First-principles data

KSr2BiO5 in Immm by Meep, on r2SCAN with the gap of HSE06 => wire-grid polarization extinction ratio (PER) at 248 nm 5.9 dB, TM transmittance of the wire grid at 248 nm 70 %
fresnoite-type V3K2O8 by Meep, on r2SCAN+U with the gap of HSE06 => wire-grid polarization extinction ratio (PER) at 248 nm 2.8 dB, TM transmittance of the wire grid at 248 nm 90 %
Bi4Sr8H2O in No. 139 by Meep, on r2SCAN with the gap of HSE06 => wire-grid polarization extinction ratio (PER) at 248 nm 24.6 dB, TM transmittance of the wire grid at 248 nm 44 %
NiMnIn2O6 in P21/c by Meep, on r2SCAN+U with the gap of HSE06 => wire-grid polarization extinction ratio (PER) at 248 nm 26.8 dB, TM transmittance of the wire grid at 248 nm 48 %
brannerite-type MgV2O6 in C2/m by Meep, on r2SCAN+U with the gap of HSE06 => wire-grid polarization extinction ratio (PER) at 248 nm 34.8 dB, TM transmittance of the wire grid at 248 nm 36 %
VBiSr2O6 in No. 36 by Meep, on r2SCAN with the gap of HSE06 => wire-grid polarization extinction ratio (PER) at 248 nm 4.4 dB, TM transmittance of the wire grid at 248 nm 86 %